First-principles data

* tetragonal Ir$_3$Fe (I4/mmm): DFT (r2SCAN) V/N 13.8 A^3/atom
* rhombohedral Th$_2$CaN$_2$Se$_2$ (R$\bar{3}$m): DFT (r2SCAN) V/N 21.8 A^3/atom
* tetragonal ZnAu$_2$Ti (P4/mmm), no spin: DFT (r2SCAN) V/N 16.5 A^3/atom
* rhombohedral GaCoPr$_2$O$_6$ (R$\bar{3}$): r2SCAN+U V/N 11.2 A^3/atom
* Na3LiBe2F8 (C2/c): DFT-PBEsol V/N 10.8 A^3/atom
* MoAsTe (P63/mmc): r2SCAN+D4 V/N 22.3 A^3/atom
* monoclinic chromium diphosphide (C2/c): DFT (r2SCAN) V/N 15.2 A^3/atom
* rhombohedral In$_2$TeSe$_2$ (R3m): r2SCAN+rVV10 V/N 29.6 A^3/atom
* tetragonal InCsS$_2$ (I$\bar{4}$2d): DFT (r2SCAN) V/N 32.5 A^3/atom
* tetragonal Sn$_2$BaRaO$_6$ (P4/mmm): DFT (r2SCAN) V/N 14.3 A^3/atom
* monoclinic WRb$_4$O$_5$ (Cm): DFT (r2SCAN) V/N 22.4 A^3/atom
* rhombohedral AlCu$_2$Ba (R$\bar{3}$m): DFT (r2SCAN) V/N 22.9 A^3/atom